When a neutral O vacancy (site 6 of 7) in BaCrP2O7 (P-1) (44-atom cell, from the pure elements) is calculated with DFT (r2SCAN), the defect formation energy is 4.83 eV.